Computed values

| compound | space group | case | method | remark | result |
|---|---|---|---|---|---|
| amorphous oxide of In and Ga in the atomic ratio 1:1 | - | In atom (bonded to 6 O; 2.74 Å from the defect) at interstitial H (charge +1; as a hydroxyl; nearest metals Ga at 2.5 Å, Ga at 2.7 Å, In at 2.7 Å, In at 2.7 Å and Ga at 2.8 Å) | r2SCAN | such values missed their lab check, which had only other elements; a learned potential made the glass | ¹¹⁵In quadrupolar coupling constant C_Q -139 MHz; ηQ 0.36 |
| AlCpI2 adsorbed on Al-terminated Al3Ta(110) | - | - | detailed balance with unit sticking on rev-vdW-DF2 | this method missed its lab check on binding energies | log₁₀ of the desorption rate coefficient in s⁻¹ at 200 °C -9.1; log₁₀ of the desorption rate coefficient in s⁻¹ at 300 °C -4.4; log₁₀ of the desorption rate coefficient in s⁻¹ at 400 °C -1.1 |
| wurtzite AlN | P63mc | Pt on Al's site | r2SCAN | - | Q_Bader(Pt), q = +3 1.21 e; Q_Bader(Pt), q = +2 1.04 e; Q_Bader(Pt), q = +1 0.85 e; Q_Bader(Pt), q = 0 0.64 e; Q_Bader(Pt), q = -1 0.33 e; Q_Bader(Pt), q = -2 -0.13 e |
| hydroxylated α-cristobalite SiO2(101) (single silanols, 4.9 OH/nm²) | - | N atom (in C6H20HfLaN3O2; bonded to 2 C and Hf; one of 2 alike) of the adsorbed product of the step La-O-H* + Hf(NMe2)4 → La-O-Hf(NMe2)3* + HNMe2 (earlier: LaCp3 binds at O-H and loses Cp as CpH, then H2O replaces the grafted group's Cp with OH, releasing CpH (twice)), θ = 0.61 nm⁻² | r2SCAN on r2SCAN+rVV10 geometries | the product may have lower forms | ground-state Bader charge of N -1.32 e |